Computed values

According to r2SCAN meta-GGA, Cu4 Mg1 Y1 (F-43m) has a colour CIELAB (L*) of 82, a colour CIELAB (a*) of 5, a colour CIELAB (b*) of 10 and a colour CIELAB (C*) of 11.
At the r2SCAN meta-GGA level, Ca1 In4 Ni1 (Pmma) shows a colour CIELAB (L*) of 85, a colour CIELAB (a*) of 3, a colour CIELAB (b*) of 1 and a colour CIELAB (C*) of 3.
According to r2SCAN meta-GGA, NaPt3B (P6/mmm) has a colour CIELAB (L*) of 82, a colour CIELAB (a*) of 1, a colour CIELAB (b*) of 1 and a colour CIELAB (C*) of 1.
At the r2SCAN meta-GGA level, Ge4 Ni7 Y3 (C2/m) shows a colour CIELAB (L*) of 78, a colour CIELAB (a*) of 0.00, a colour CIELAB (b*) of 4 and a colour CIELAB (C*) of 4.
At the r2SCAN meta-GGA level, Ba2NiCu3Si2 (P3m1) shows a colour CIELAB (L*) of 77, a colour CIELAB (a*) of -2, a colour CIELAB (b*) of 18 and a colour CIELAB (C*) of 18.
At the r2SCAN meta-GGA level, Nb6 Ta1 W5 (Immm) shows a colour CIELAB (L*) of 79, a colour CIELAB (a*) of 1, a colour CIELAB (b*) of 1 and a colour CIELAB (C*) of 1.
At the r2SCAN meta-GGA level, ordered Hf<sub>0.375</sub>Zr<sub>0.625</sub>N (R-3m) shows a colour CIELAB (L*) of 97, a colour CIELAB (a*) of -2, a colour CIELAB (b*) of 7 and a colour CIELAB (C*) of 8.
At the r2SCAN meta-GGA level, TbIrGe2 (Immm) shows a colour CIELAB (L*) of 71, a colour CIELAB (a*) of 1, a colour CIELAB (b*) of 0.00 and a colour CIELAB (C*) of 1.
At the r2SCAN meta-GGA level, Pd2 Rh1 S4 (Imma) shows a colour CIELAB (L*) of 74, a colour CIELAB (a*) of -2, a colour CIELAB (b*) of 1 and a colour CIELAB (C*) of 2.
At the r2SCAN meta-GGA level, CrB-type LuGa shows a colour CIELAB (L*) of 75, a colour CIELAB (a*) of -2, a colour CIELAB (b*) of 7 and a colour CIELAB (C*) of 8.
According to r2SCAN meta-GGA, C1 Hf1 Ta1 (P3m1) has a colour CIELAB (L*) of 73, a colour CIELAB (a*) of -3, a colour CIELAB (b*) of 5 and a colour CIELAB (C*) of 6.
At the r2SCAN meta-GGA level, Mg2 Pt1 Sn2 (P-1) shows a colour CIELAB (L*) of 77, a colour CIELAB (a*) of 1, a colour CIELAB (b*) of -2 and a colour CIELAB (C*) of 2.
At the r2SCAN meta-GGA level, Ba1 Ni2 P2 (Fddd) shows a colour CIELAB (L*) of 70, a colour CIELAB (a*) of 6, a colour CIELAB (b*) of 18 and a colour CIELAB (C*) of 19.
At the r2SCAN meta-GGA level, Bi1 Ti3 (Pm-3n) shows a colour CIELAB (L*) of 79, a colour CIELAB (a*) of 1, a colour CIELAB (b*) of 8 and a colour CIELAB (C*) of 8.
According to r2SCAN meta-GGA, Ge2 K1 Pt1 (Cmcm) has a colour CIELAB (L*) of 73, a colour CIELAB (a*) of -4, a colour CIELAB (b*) of 9 and a colour CIELAB (C*) of 10.
At the r2SCAN meta-GGA level, CaYPd5Si2 (P4/mmm) shows a colour CIELAB (L*) of 82, a colour CIELAB (a*) of 1, a colour CIELAB (b*) of 12 and a colour CIELAB (C*) of 12.
At the r2SCAN meta-GGA level, Mo4 Zr1 (I4/m) shows a colour CIELAB (L*) of 81, a colour CIELAB (a*) of 1, a colour CIELAB (b*) of 1 and a colour CIELAB (C*) of 1.
At the r2SCAN meta-GGA level, Ag5 Sn1 Zn1 (P4/mmm) shows a colour CIELAB (L*) of 91, a colour CIELAB (a*) of -4, a colour CIELAB (b*) of 23 and a colour CIELAB (C*) of 24.
According to r2SCAN meta-GGA, Ba3Au2In9 (Immm) has a colour CIELAB (L*) of 83, a colour CIELAB (a*) of 0.00, a colour CIELAB (b*) of 0.00 and a colour CIELAB (C*) of 0.00.
According to r2SCAN meta-GGA, Au8 Ga1 Zn2 (C2/m) has a colour CIELAB (L*) of 87, a colour CIELAB (a*) of 0.00, a colour CIELAB (b*) of 6 and a colour CIELAB (C*) of 6.
According to r2SCAN meta-GGA, Al12 Pd1 Y4 (Im-3m) has a colour CIELAB (L*) of 81, a colour CIELAB (a*) of 0.00, a colour CIELAB (b*) of 0.00 and a colour CIELAB (C*) of 0.00.
According to r2SCAN meta-GGA, Au1 Ca3 Cu1 (C2/m) has a colour CIELAB (L*) of 87, a colour CIELAB (a*) of -1, a colour CIELAB (b*) of 9 and a colour CIELAB (C*) of 9.
According to r2SCAN meta-GGA, Ca2Ni2Si (Immm) has a colour CIELAB (L*) of 79, a colour CIELAB (a*) of -1, a colour CIELAB (b*) of 5 and a colour CIELAB (C*) of 5.
At the r2SCAN meta-GGA level, Nb1 Ni6 V1 (Pmm2) shows a colour CIELAB (L*) of 83, a colour CIELAB (a*) of 0.00, a colour CIELAB (b*) of -3 and a colour CIELAB (C*) of 3.